Calculated properties

We ran AM05 on monoclinic PtNiAl3 in No. 8 (under -0.5% of biaxial strain in the (11-20) plane) and found that its DOS within ~0.4 eV of EF is 0.239 states/eV per atom.

When a Ge(P) center in tetragonal Pt5InP in No. 123 (1 in 4) is calculated with revPBE, the DOS within ~0.4 eV of EF is 0.251 states/eV per atom.

When a neutral Si(Ge) center (next to 4 Si) in rhombohedral ordered Ge1.5Si1.5C in No. 160 (32-atom cell) is calculated with LAK, the DOS within ~0.4 eV of EF is 0.122 states/eV per atom.

We ran PBE+D3(BJ) on hcp gold in No. 194 (remark: doubtful) and found that its DOS within ~0.4 eV of EF is 0.300 states/eV per atom.

When monoclinic ZrTi5N6 in No. 12 is calculated with DFT-LDA, the DOS within ~0.4 eV of EF is 0.393 states/eV per atom.

We ran PBE+D3 on a neutral V(Cu) center in cubic Be4CuZn in No. 216 (48-atom cell) and found that its DOS within ~0.4 eV of EF is 0.160 states/eV per atom.

When Al substituting for Si (next to 6 Co and 3 Pd) in CoPdSi in P-62m (1 in 9) is calculated with r2SCAN meta-GGA, the DOS within ~0.4 eV of EF is 0.474 states/eV per atom, the spin polarization around the Fermi energy is -48.50 % and the highest spin moment of any atom is 1.252 μB.

We ran GGA-PBE on a neutral O(i) center in trigonal TaSi4C5 in No. 156 (40-atom cell) (remark: doubtful) and found that its DOS within ~0.4 eV of EF is 0.143 states/eV per atom.

We ran GGA-PBE on a Sr(Ba) center in double perovskite Ba2LiOsO6 (25% Sr) (remark: doubtful) and found that its DOS within ~0.4 eV of EF is 0.384 states/eV per atom and its spin polarization around the Fermi energy is 28.99 %.

We ran GGA-PBEsol on an O(N) center (site 2 of 2) in delta-molybdenum mononitride in No. 186 (1 in 16) and found that its DOS within ~0.4 eV of EF is 0.379 states/eV per atom.

When Zr5Al2C3 in C2/m is calculated with GGA-PBEsol, the DOS within ~0.4 eV of EF is 0.352 states/eV per atom.

When rhombohedral ordered Sn0.25Ge0.125Si0.625 in No. 160 is calculated with r2SCAN meta-GGA, the DOS within ~0.4 eV of EF is 0.042 states/eV per atom.

We ran r2SCAN meta-GGA on trigonal Hf2TiNb3N6 in No. 156 and found that its DOS within ~0.4 eV of EF is 0.299 states/eV per atom.

We ran PW91 on a neutral Ta-on-Al antisite (site 2 of 5) in TaWAl10 in P312 (36-atom cell) and found that its DOS within ~0.4 eV of EF is 0.253 states/eV per atom.

We ran GGA-PBEsol on an As(Sb) center in pyrite-type gold diantimonide (1 in 16) and found that its DOS within ~0.4 eV of EF is 0.403 states/eV per atom.

We ran r2SCAN meta-GGA on a neutral N(i) center in monoclinic ordered Hf0.6Zr0.4N in No. 12 (30-atom cell) and found that its DOS within ~0.4 eV of EF is 0.251 states/eV per atom.

When a W(Ti) center (next to 6 N) in rhombohedral Ti2CN in No. 166 (6.25% W) is calculated with vdW-DF-cx, the DOS within ~0.4 eV of EF is 0.337 states/eV per atom.

When I substituting for Se (site 2 of 3) in Hf2Se3Te in P3m1 (1 in 12) is calculated with TPSS, the DOS within ~0.4 eV of EF is 0.248 states/eV per atom.

We ran optB88-vdW on Ti substituting for V in rock-salt VC in Fm-3m (1 in 16) and found that its DOS within ~0.4 eV of EF is 0.567 states/eV per atom.

When a neutral C(i) center in cubic Si7C in No. 215 (32-atom cell) is calculated with GFN1-xTB (tight binding), the DOS within ~0.4 eV of EF is 0.161 states/eV per atom.

We ran GGA-PBE on a Fe(Ni) center in orthorhombic PtNiSi2 in No. 31 (25% Fe) and found that its DOS within ~0.4 eV of EF is 0.306 states/eV per atom.

When a Si(Ga) center (site 2 of 2) in trigonal GaB2As3 in No. 156 (25% Si) is calculated with vdW-DF, the DOS within ~0.4 eV of EF is 0.167 states/eV per atom.

When a Cl(C) center (next to 3 Hf and 3 W) in rhombohedral Hf2W2C3 in No. 166 (1 in 12) is calculated with r²SCAN+SOC, the DOS within ~0.4 eV of EF is 0.448 states/eV per atom.

We ran DFT-LDA on an Al(Sn) center in rhombohedral ordered Sn0.25Si0.75 in No. 166 (1 in 8) and found that its DOS within ~0.4 eV of EF is 0.098 states/eV per atom.